Calculated properties

formula & symmetry & method & compression modulus [GPa] \\
\hline
Rh$_3$Ga$_2$Al$_2$ & R$\bar{3}$m, No. 166 & PBEsol & 171 \\